Simulation summary

Crystal	Symmetry	measured	Theory	Shear elastic modulus [GPa]	Young's modulus (Y) [GPa]
orthorhombic FeIn2Te4	Pmn21	-	r2SCAN	13	33
tetragonal Be5SiB2C	I-4m2	-	r2SCAN	198	431
tetragonal W5Si3	I4/mcm	-	r2SCAN	136	353
tetragonal Ac4NiMn3O12	P4/mnc	-	r²SCAN+U	85	218
tetragonal Co5SiB2	I4/mcm	-	r2SCAN	103	271
trigonal V3Co2Ru6Zn	P-3m1	-	r2SCAN	111	289
rhombohedral Ti4VMoC3N3	R3m	-	r2SCAN	219	529
tetragonal GdCo2Ga2	I4/mmm	-	r2SCAN	51	130
tetragonal Mn3OsB	P4mm	-	r2SCAN	76	194
tetragonal LaMn2Si2	I4/mmm	-	r2SCAN	68	161
monoclinic MnO	C2/c	MnO (cubic, Fm-3m): Young's modulus 173 GPa (293 K, polycrystal average from single-crystal data); MnO (rock salt, Fm-3m): shear modulus 69 GPa (single crystal, 280 K, Hill average from single-crystal constants, ultrasonic pulse)	r2SCAN	27	76
tetragonal NbMn6Al6Si8	I4mm	-	r2SCAN	129	312
trigonal Hf3V7MnAl	P3m1	-	r2SCAN	51	131
orthorhombic NbMo2N3	Pmn21	-	r2SCAN	233	569
NaLaRu3OsAs4	P2	-	r2SCAN	38	98
rhombohedral Pd3H2	R-3c	-	r2SCAN	35	96